Simulation summary

At the r2SCAN level, a LaPd3S4(1 1 0) slab (space group Pm-3n) (top layer a half-occupied layer of PdS2, then Pd) shows a tensile surface stress averaged over directions of 0.4 N/m.
At the r2SCAN level, a FeCr2Te4(1 0 0) slab (space group C2/m) (top layer a half-occupied layer of Fe, then 2 Te) shows a tensile surface stress averaged over directions of 0.3 N/m.
At the r2SCAN level, an Y6RuO12(21-34) slab (space group R-3) (top layer 2 O, then Y2O) shows a tensile surface stress averaged over directions of 0.4 N/m.
At the r2SCAN level, a Li2MgBr4(1 1 0) slab (space group Cmmm) (top layer a half-occupied layer of Li, then 2 Br) shows a tensile surface stress averaged over directions of -0.2 N/m.